CuScHf$_3$Ge$_4$Se$_{12}$ (P2$_1$), scheme: MBD-FI, parts: layers by HSE06+MBD-FI (on r2SCAN+D4's structures) → exfoliation energy E$_{exf}$ from HSE06 with the MBD-FI dispersion correction 29.3 meV/Å²
InGaS$_3$ (P3c1), scheme: MBD-FI, parts: layers by HSE06+MBD-FI (on r2SCAN+rVV10's structures) → exfoliation energy E$_{exf}$ from HSE06 with the MBD-FI dispersion correction 12.9 meV/Å²
NbPo$_2$ (P6$_3$/mmc), scheme: MBD-FI, parts: layers by HSE06+MBD-FI (on r2SCAN+rVV10's structures, with its gain from restacking) → exfoliation energy E$_{exf}$ from HSE06 with the MBD-FI dispersion correction 20.9 meV/Å²
Ti$_2$Nb$_4$N$_3$Cl$_6$ (C2/m), scheme: MBD-FI, parts: layers by HSE06+MBD-FI (on r2SCAN+D4's structures) → exfoliation energy E$_{exf}$ from HSE06 with the MBD-FI dispersion correction 15.2 meV/Å²